| crystal | symmetry | system | functional | remark | result |
|---|---|---|---|---|---|
| Ti₃Cu₂Al₄(001) surface | C2/m | 13.5 Å thick | DFT-PBEsol | - | electronic DOS in a window of about ±0.2 eV centered on the Fermi energy 0.578 states/eV per atom |
| PtTe₂ | P6₃mc | two-dimensional (2D) nanosheet, 3-layer slab | DFT (LDA) | - | electronic DOS in a window of about ±0.2 eV centered on the Fermi energy 0.289 states/eV per atom |
| Ni₄ZnAl₃(110) surface | P4/mmm | 4.0 Å thick | HSE12 | doubtful | electronic DOS in a window of about ±0.2 eV centered on the Fermi energy 0.425 states/eV per atom |
| Rh₅Co(101̄0) surface | P3̄m1 | 9.2 Å thick | DFT-r2SCAN | - | electronic DOS in a window of about ±0.2 eV centered on the Fermi energy 1.375 states/eV per atom; spin polarization near the Fermi level -11.95 %; max. atomic spin moment ms 2.214 μB |
| Hf₂Pd₃Ag(110) surface | P4mm | 4.8 Å thick | DFT-PBEsol | - | electronic DOS in a window of about ±0.2 eV centered on the Fermi energy 0.674 states/eV per atom |
| Fe₄Pt₂Pd₂Ni | - | (100) surface slab, thickness t ≈ 11 Å (ordered-cell indices) | rMS-RPBEl | - | electronic DOS in a window of about ±0.2 eV centered on the Fermi energy 0.741 states/eV per atom; spin polarization near the Fermi level -46.28 %; max. atomic spin moment ms 3.159 μB |
| Bi2Pd | Fm-3m | (110) surface, 9.5 Å film | r2SCAN+SOC | doubtful | electronic DOS in a window of about ±0.2 eV centered on the Fermi energy 0.545 states/eV per atom |
| Ni₂AgCuAl₆(112̄0) surface | P3m1 | 4.1 Å thick | DFT-HSE06 | - | electronic DOS in a window of about ±0.2 eV centered on the Fermi energy 0.406 states/eV per atom |